With RPBE//rev-vdW-DF2, we obtain for the elementary step Al(CH3)I2* → AlI2* + CH3* on θ-CuAl2(001) with Al termination an intrinsic activation energy of the surface step, from the adsorbed reactant of 0.89 eV and a transition-state energy relative to the gas-phase reactant of -0.23 eV.
Calculations on AlCl4* → AlCl3* + Cl* on the Al-terminated RuAl(100) surface with rev-vdW-DF2 (remark: this method missed its lab check) yield an intrinsic activation energy of the surface step, from the adsorbed reactant of 0.22 eV.
With optB88-vdW//rev-vdW-DF2, we obtain for the reaction Ta(HN(CH3)2)N* → TaN* + HN(CH3)2* on N-terminated ε-TaN(10-11) (remark: the same calculation in rev-vdW-DF2 missed its lab check) an intrinsic activation energy of the surface step, from the adsorbed reactant of 0.79 eV.
With optB88-vdW//rev-vdW-DF2, we obtain for the ligand-dissociation step Ru(cyclo[CH2CHCHCHCHCH])* ⟶ Ru* + cyclo[CH2CHCHCHCHCH]* at the Ru(0001) surface (remark: the same calculation in rev-vdW-DF2 missed its lab check; the path may rise further; only an estimate, as no saddle converged) an intrinsic activation energy of the surface step, from the adsorbed reactant of 0.84 eV.
Calculations on the decomposition of surface-bound CH3CH to surface-bound CH3C and hydrogen adatom on W(110) with r²SCAN+rVV10//rev-vdW-DF2 (remark: the same calculation in rev-vdW-DF2 missed its lab check) yield an intrinsic activation energy of the surface step, from the adsorbed reactant of 0.09 eV.
Calculations on the reaction SiCl2F* → SiCl2* + F* on Ni/Si-terminated NiSi(111) with RPBE//rev-vdW-DF2 yield an intrinsic activation energy of the surface step, from the adsorbed reactant of 0.86 eV.
Calculations on Ti(NH)Br2* dissociation to TiNBr2* + H* on the TiN(100) surface exposing both N and Ti with rev-vdW-DF2 (remark: this method missed its lab check) yield an intrinsic activation energy of the surface step, from the adsorbed reactant of 1.22 eV.
With RPBE//rev-vdW-DF2, we obtain for the reaction H2* → 2 H* on Rh(111) precovered with 3.0 CH2CHCH2 per nm² (1.01 nm² cell) (remark: an adsorbed state may be short-lived; it may split as it lands) an intrinsic activation energy of the surface step, from the adsorbed reactant of 0.13 eV.
Calculations on the elementary step cyclo-CH(O)CHCHCHCH* → (Cp)* + O* over Ir(111) with RPBE//rev-vdW-DF2 yield an intrinsic activation energy of the surface step, from the adsorbed reactant of 1.15 eV.
Calculations on the elementary step SiHCl* → SiCl* + H* over the silicon-terminated (021) facet of C49-phase TiSi2 (axis convention a < c < b) with rev-vdW-DF2 (remark: this method missed its lab check) yield an intrinsic activation energy of the surface step, from the adsorbed reactant of 0.24 eV.
Calculations on MoO2Cl2* dissociation to MoO2Cl* + Cl* on NH/Mo(110) with 10.7 NH species/nm² (1.12 nm² surface supercell) with r²SCAN+rVV10//rev-vdW-DF2 (remark: the same calculation in rev-vdW-DF2 missed its lab check on clean surfaces' barriers; the layer rearranges into a higher form than its reference, and a lower one may exist; only an estimate, as no saddle converged) yield an intrinsic activation energy of the surface step, from the adsorbed reactant of 0.87 eV, a transition-state energy relative to the gas-phase reactant of -2.30 eV and a ΔETS relative to the clean surface (gas-phase reference for both) of 2.75 eV.
With RPBE//rev-vdW-DF2, we obtain for the reaction Al(C2H5)(Cp)* → Al(C2H5)* + (Cp)* on Al-terminated Al3Ta(110) (remark: the saddle has no imaginary mode on a rigid slab) an intrinsic activation energy of the surface step, from the adsorbed reactant of 0.15 eV.
Calculations on CH2CHCH(a) → C2H2(a) + CH2(a) at the Si-terminated NiSi2(111) surface with RPBE//rev-vdW-DF2 yield an intrinsic activation energy of the surface step, from the adsorbed reactant of 2.13 eV.
With r²SCAN+rVV10//rev-vdW-DF2, we obtain for Hf(NH3)Cl2* dissociation into HfCl2* and NH3* on the Hf/N-terminated HfN(100) surface (remark: the same calculation in rev-vdW-DF2 missed its lab check; the program warned about an electronic state) an intrinsic activation energy of the surface step, from the adsorbed reactant of 0.91 eV.
With optB88-vdW//rev-vdW-DF2, we obtain for C2H5* dissociation into CH3* and CH2* on the Al/Ni-terminated NiAl(110) surface (remark: the same calculation in rev-vdW-DF2 missed its lab check) an intrinsic activation energy of the surface step, from the adsorbed reactant of 1.53 eV.
With rev-vdW-DF2, we obtain for cyclo[C(CH)CHCHCHCH](ad) → CHCHCHCHCCH(ad) on PtSi(011) (Si-terminated, axes b < a < c) (remark: this method missed its lab check) an intrinsic activation energy of the surface step, from the adsorbed reactant of 1.75 eV.
Calculations on the reaction EtCpH* → (EtCp)* + H* on Si-terminated CoSi2(111) (EtCpH: 1-ethylcyclopentadiene) with RPBE//rev-vdW-DF2 (remark: the reactant is unbound in this method, so this means little) yield an intrinsic activation energy of the surface step, from the adsorbed reactant of 0.49 eV.
Calculations on the reaction chain-C6* → CCCCC* + C* on Al/Rh-terminated RhAl(110) (chain-C6: a chain of bare carbon atoms) with rev-vdW-DF2 (remark: this method missed its lab check) yield an intrinsic activation energy of the surface step, from the adsorbed reactant of 2.46 eV.
With optB88-vdW//rev-vdW-DF2, we obtain for dissociation of surface-bound cyclo[CH(SiI2)CHCHCHCH] into cyclo[CH(SiI)CHCHCHCH]* and I* on Mo3Si(110) terminated by Si (remark: the same calculation in rev-vdW-DF2 missed its lab check) an intrinsic activation energy of the surface step, from the adsorbed reactant of 0.30 eV.
With optB88-vdW//rev-vdW-DF2, we obtain for Nb(N(CH3)2)* → Nb* + N(CH3)2* on the Si-terminated NbSi2(10-12) surface (remark: the same calculation in rev-vdW-DF2 missed its lab check) an intrinsic activation energy of the surface step, from the adsorbed reactant of 1.05 eV.
Calculations on Al(C2H5)Br* dissociation to Al(C2H5)* + Br* on the Al3Sc(111) surface exposing both Al and Sc with r²SCAN+rVV10//rev-vdW-DF2 (remark: the same calculation in rev-vdW-DF2 missed its lab check) yield an intrinsic activation energy of the surface step, from the adsorbed reactant of 0.09 eV.
Calculations on the reaction Co(iPr-dad)2* → Co(CH3CH(CH3)NCHCNCH(CH3)CH3)(iPr-dad)* + H* on Co/Si-terminated CoSi(100) (iPr-dad: 1,4-diisopropyl-1,4-diazabutadiene) with RPBE//rev-vdW-DF2 (remark: an adsorbed state has a lower form, perhaps behind a barrier; the reactant is unbound in this method, so this means little) yield an intrinsic activation energy of the surface step, from the adsorbed reactant of 0.31 eV.
With RPBE//rev-vdW-DF2, we obtain for dissociation of H from adsorbed BHOC(CH3)(CHC(CH3)(O)), leaving BOC(CH3)(CHC(CH3)(O))* with H* also adsorbed, at Ni(111) an intrinsic activation energy of the surface step, from the adsorbed reactant of 0.26 eV.
Calculations on the reaction CCHCHC* → CHCHC* + C* on Mo/Si-terminated tetragonal MoSi2(110) with r²SCAN+rVV10//rev-vdW-DF2 (remark: the same calculation in rev-vdW-DF2 missed its lab check; the surface itself rearranges; a much lower path may exist) yield an intrinsic activation energy of the surface step, from the adsorbed reactant of 2.22 eV.